Within r²SCAN, a Zn atom (bonded to 4 O; 2.05 Å from the defect) at an O vacancy (charge +2; the missing O was bonded to 1 In, 1 Ga and 1 Zn; nearest metals Ga at 1.8 Å, Zn at 2.1 Å, In at 2.4 Å, Zn at 3.3 Å and In at 3.4 Å) in amorphous phase of In-Ga-Zn-O with 5:1:3 cation stoichiometry (remark: such values missed their lab check; a learned potential made the glass) is found to have a ⁶⁷Zn quadrupolar coupling constant C_Q of 44.8 MHz and a quadrupole asymmetry parameter η of 0.82. Within LAK on r²SCAN geometries, a Zn atom (bonded to 5 O; 3.68 Å from the defect) at an O vacancy (charge +2; the missing O was bonded to 2 In, 1 Ga and 1 Zn; nearest metals In at 2.4 Å, In at 2.5 Å, Ga at 2.6 Å, Zn at 2.9 Å and Zn at 3.0 Å) in amorphous phase of In-Ga-Zn-O with 3:2:1 cation stoichiometry (remark: such values missed their lab check; a learned potential made the glass) is found to have a ⁶⁷Zn quadrupolar coupling constant C_Q of 8.4 MHz. Within optB88-vdW//rev-vdW-DF2, the reaction Ir(C2H4)2(acac)* → Ir(CH3C(O)CC(CH3)O)(C2H4)2* + H* on Ir(111) precovered with 2.5 acac per nm² (1.61 nm² cell, acac: acetylacetonate) (remark: the same calculation in rev-vdW-DF2 missed its lab check on clean surfaces' barriers; the barrier may be far too high, as the path may not begin at the reactant's lowest pose) is found to have an activation energy (Ea) relative to the adsorbed reactant state of 1.45 eV. One Kr atom in amorphous Nb2O5 (at one cell's bottleneck, in a ring of 7 Nb and 7 O atoms, centred 1.97 Å from the nearest atom of the undisturbed glass, closest contact Kr to O 2.72 Å) was studied in transition-state theory on r²SCAN+rVV10 (remark: not checked against measurements; a learned potential made the glass; bonds of the glass change; uncertain by an order of magnitude or more; a real film may be far more permeable), where its log_10 of the 25 °C dilute-gas permeability through that cell, expressed in mol s⁻¹ m⁻¹ Pa⁻¹ equals -64.5, its log_10 of the 200 °C dilute-gas permeability through that cell, expressed in mol s⁻¹ m⁻¹ Pa⁻¹ equals -45.9 and its log_10 of the 400 °C dilute-gas permeability through that cell, expressed in mol s⁻¹ m⁻¹ Pa⁻¹ equals -36.5. Within HSE06 on r²SCAN geometries, an O atom (bonded to 2 In, 1 Ga and 1 Zn at 1.88 to 2.27 Å) in amorphous phase of In-Ga-Zn-O with 1:4:1 cation stoichiometry (defect-free quenched configuration #7) (remark: such values missed their lab check; a learned potential made the glass) is found to have a ¹⁷O quadrupolar coupling constant C_Q of 2.61 MHz. The band of the symmetric Si-C stretch of CH3 bonded to Si (one mode per cell) at the reacting site before the step O-H* + O-SiMe2(NMe2)* → (O)2SiMe2* + HNMe2 (earlier: SiMe2(NMe2)2 binds at O-H and loses NMe2 as HNMe2) on a-InGaZnO4 with 6.9 surface OH sites per nm² (supercell cross-section 1.2 nm²) was studied in GGA-PBEsol (remark: not checked against measurements; one small patch, and a learned potential made the glass), where its out-of-plane IR intensity per cell equals 5.5 km/mol. the gas-phase ion-pair formation e⁻ + Pd(MeCp)(allyl) → Pd(allyl)⁺ + MeCp⁻ + e⁻ was studied in PBE0-D3(BJ)//ωB97X-D3(BJ) (remark: not checked against measurements), where its thermochemical onset at 0 K equals 7.85 eV. A substitutional tungsten impurity at the gallium site in zinc-blende GaAs (charge +1, spin 1, about Td symmetry, nucleus: Ga with 4 As at 2.45 to 2.49 Å, 4.04 Å from the atom with the most spin, mean of 12 alike) was studied in DD-PBE0 on HSE06 geometries (remark: the isotropic part lacks core polarization), where its isotropic hyperfine parameter a(⁶⁹Ga) equals 57.6 MHz and its anisotropic part (A∥ − a_iso)/2 of the ⁶⁹Ga hyperfine interaction equals 3.15 MHz. Within r²SCAN, an O atom (bonded to 2 In and 2 Zn; 2.62 Å from the defect) at interstitial H (charge +1; as a hydroxyl; nearest metals Zn at 2.4 Å, Zn at 2.5 Å, Zn at 2.5 Å, Zn at 2.6 Å and In at 2.7 Å) in amorphous oxide of In and Zn in the atomic ratio 1:5 (remark: not checked against measurements; a learned potential made the glass; without the cell's charged background, about 0.2 eV higher per unit of positive charge; with the core hole its sign may differ) is found to have an initial-state O 1s core-level shift (CLS) from the mean O binding energy in the defect-free film of 0.01 eV and an initial-state ΔBE(O 1s) vs. the same atom without the defect of -0.12 eV. Within r²SCAN+rVV10, Nd/Al co-doped CaTiO3 perovskite (3 Nd replacing Ca and 3 Al replacing Ti per 8 f.u.) (single quasirandom supercell with P1 symmetry at zero stress, pseudocubic axes a, b, c from shortest to longest) (remark: this method missed its lab check; the perovskite cell's tilts and polarity may come from its cation order; the cell is polar, so this may be a frozen ferroelectric's response) is found to have a soft-mode frequency ωs in the a direction of 120 cm⁻¹, a soft-mode frequency along the b axis of 110 cm⁻¹, a c-axis soft-mode frequency of 110 cm⁻¹, a soft-mode fraction of the ionic dielectric constant along a of 0.22, a soft-mode fraction of the ionic dielectric constant along b of 0.10 and a soft-mode dielectric strength normalised to the sum over all polar phonons (E ∥ c) of 0.05. Within r²SCAN molecular dynamics, a recoiling Se atom in WSe2 (2H polytype, bonded to 3 W, 150-atom cell at 0 K, at r2SCAN+rVV10's lattice, kicked about 3° off the line of one of its bonds, away from that neighbour, 98° from pointing at a bonded neighbour, 133° from the c axis, on a line that passes 2.3 Å from the Se atom 3.0 Å ahead, one trajectory after a recoil of 10.9 eV) is found to have a ΔE_pot at 7.4 fs (relative to the pristine crystal) of 0.69 eV, a ΔE_pot at 9.65 fs (relative to the pristine crystal) of 1.06 eV, a ΔE_pot at 14.29 fs (relative to the pristine crystal) of 1.93 eV, a ΔE_pot at 19.17 fs (relative to the pristine crystal) of 2.89 eV, a ΔE_pot at 27.08 fs (relative to the pristine crystal) of 4.36 eV and a ΔE_pot at 42.52 fs (relative to the pristine crystal) of 6.43 eV. Within ωB97M-V/C-PCM//B3LYP-D4, F⁻-induced rupture of the Si–Si bond in the model silicon cluster SiH2(OH)-SiH3 in water with NH4⁺ present (explicit solvation by 3 extra waters, 1 molar etchant in preassociated form, associative channel) (remark: this method missed its lab check) is found to have a Gibbs free energy of the reactant complex relative to the separated reactants at 25 °C of 19.6 kJ/mol, a free energy of the Si–F bond-forming transition state TS1 relative to the isolated reactants at 25 °C of 39.1 kJ/mol, a G(first intermediate, adduct) − G(separated reactants) at 25 °C of 29.0 kJ/mol, a G(TS2) − G(separated reactants) for the Si–Si bond-breaking step at 25 °C of 53.3 kJ/mol, a free energy of intermediate 2, with the bond cleaved and a new group on the centre, relative to the isolated reactants at 25 °C of 38.3 kJ/mol and a product-complex free energy at 25 °C, referenced to the free reactants of -83.7 kJ/mol. The reaction Zr(THF)* + THF(g) → Zr(THF)2* at a top Zr atom (originally bonded to 6 F; already out on the surface, 6.4 Å from its lattice site) on F-covered monoclinic ZrO2(-111), 18.0 F atoms/nm² (after surface restructuring, in a cell of 1.33 nm²) was studied in rev-vdW-DF2//r²SCAN+rVV10 (remark: not checked against measurements; includes a rearrangement of the surface; the last uptake includes an O atom's return to its site; the surface has many rebuilt forms, and lower ones may exist; the surface is metastable, as it has a lower form), where its energy change on ligand uptake equals -1.45 eV. Within r²SCAN on r²SCAN+rVV10 geometries, Ti_Ga at the 180° (21-30) domain wall in wurtzite GaN (IDB* with kinks 2.5 u.c. apart, migration step = shift of the existing kinks, q = +1, A_wall = 87 Å² per defect) (remark: not checked against measurements; uncorrected for its images' field, which can attract the wall) is found to have a binding energy of the defect to the domain wall, positive for attraction of 0.181 eV and a magnitude of the energy change of the defect from one domain to the other of 0.000 eV. Within rev-vdW-DF2, an ordered monolayer of the carboxylic acid C13H10O2 (R-COOH → RCOO* + H*, R = biphenyl-4-yl, H* on a surface anion) on bare rutile TiO2(110) (3.49 molecules/nm², 2 per cell) (remark: this kind of calculation missed its lab check; sensitive to the slab's thickness) is found to have a film thickness from the topmost atom of the uncoated substrate to the topmost atom of the monolayer, ignoring hydrogen of 8.6 Å. Within r²SCAN, S-doped AlAs (F-43m, 6.8×10²⁰ cm⁻³, 3.12% of As sites substituted) (periodically repeated neutral dopants, lattice constants fixed at the undoped r2SCAN values, no SOC) (remark: the same calculation in HSE06 missed its lab check) is found to have a theoretical host band gap change from the same number of free electrons alone (jellium countercharge, no dopant atoms) of -0.010 eV, a m*_opt (undoped host + jellium, same electron concentration) of 0.408 mₑ and an intraband plasma frequency of the pure host at equal electron doping with a homogeneous neutralizing background of 1.52 eV. Within LC-ωPBE-D3(BJ)/SMD//B3LYP-D4, aqueous Ge–Ge bond scission in the Ge model cluster GeH2(GeH3)–GeH3 by HF (extra explicit H2O: 4, etchant: 1 mol/L, pathway: direct, no adduct) (remark: this method missed its lab check; a structure keeps a stray imaginary mode; ωB97M-V's barriers for Ge and SiGe are far above those from measured etch rates) is found to have a Δ‡G at 25 °C (greatest increase from the reactants or any preceding local minimum) of 163.0 kJ/mol and a log10 k (Eyring, per bond, k in s⁻¹, 25 °C, 1 M etchant) of -15.8. Within rev-vdW-DF2, the band of the N-C stretch of CH3 bonded to N (one mode per cell) at the reacting site after the step O-HfCl3* + MeNH2 → O-HfCl2(NHMe)* + HCl (earlier: HfCl4 binds at O-H and loses Cl as HCl) on α-cristobalite SiO2(101) with 4.9 single silanols per nm² (1.6 nm² cell) (remark: the product may have lower forms) is found to have a mean length of the bonds involved in the stretch of 1.476 Å. Within r²SCAN, an O atom (bonded to 2 In and 2 Zn; 3.16 Å from the defect) at interstitial H (charge +1; as a hydroxyl; nearest metals Zn at 2.4 Å, Zn at 2.5 Å, Zn at 2.6 Å, Zn at 2.7 Å and In at 2.7 Å) in amorphous In-Zn oxide (In:Zn = 1:2) (remark: such values missed their lab check; a learned potential made the glass) is found to have a ¹⁷O quadrupolar coupling constant C_Q of 1.77 MHz and a quadrupole asymmetry parameter η of 0.56. A Si atom (in C6H15O3Si; bonded to 3 O, and to F of the surface) of reacted Si(OEt)4 (split into C6H15FO3Si (with F from the slab, with no bond to the surface) and C2H5O (on Si)) on F–Si(100)(2×1) with one Si–F bond per dimer atom (at a coverage of 0.85/nm²) was studied in HSE06 ΔSCF on r²SCAN+rVV10 geometries (remark: its lab check passed, but had no case like this; other products may be lower), where its BE(Si 2p3/2) relative to E_vac of the surface prior to adsorption (single-line experimental calibration) equals 108.18 eV and its Si 2p3/2 chemical shift referenced to the substrate's own Si 2p3/2 line equals 2.46 eV. the reaction Ti(N(CH3)2)2Cl2* → Ti(N(CH3)2)Cl2* + N(CH3)2* on Si-terminated C54-TiSi2(111) precovered with 8.8 Si per nm² (cell cross-section 1.36 nm^2) was studied in r²SCAN+rVV10//rev-vdW-DF2 (remark: the same calculation in rev-vdW-DF2 missed its lab check on clean surfaces' barriers; DFT didn't follow the whole path), where its activation energy (Ea) relative to the adsorbed reactant state equals 0.23 eV and its TS energy vs. gas-phase reactant equals -0.77 eV. Within HSE, a substitutional nitrogen impurity at the oxygen site complexed with a substitutional tantalum impurity at the zirconium site in monoclinic ZrO2 (minimum-energy configuration at every charge state) (remark: not checked against measurements) is found to have a formation energy change ΔE_form of the defect in charge state 0 for a -1.5% hydrostatic change in cell volume of -51 meV, a formation energy change ΔE_form of the defect in charge state 0 for a +1.5% hydrostatic change in cell volume of 56 meV, a formation energy at -2% (001) biaxial strain relative to the unstrained crystal, q = 0 of -126 meV, a formation energy at +2% (001) biaxial strain relative to the unstrained crystal, q = 0 of 130 meV, a formation energy change ΔE_form of the defect in charge state 0 (uniaxial stress ∥ [100], -1% strain) of -15 meV and a formation energy change ΔE_form of the defect in charge state 0 (uniaxial stress ∥ [100], +1% strain) of 18 meV. Ge replacing Cu at the (101)[010] STGB in θ-CuAl2 (1 solute atom per 0.92 nm²) was studied in GGA-PBEsol (remark: not checked against measurements; a lower structure of the clean boundary exists), where its energy of the solute at its most stable segregation site minus that on a substitutional site in bulk CuAl2 equals -0.03 eV. Within PBEsol on r²SCAN geometries, interstitial W in Ni2Si (space group Pnma) (remark: not checked against measurements; it pushes an atom of Ni off its site) is found to have a solution energy of W relative to bulk W of 4.53 eV.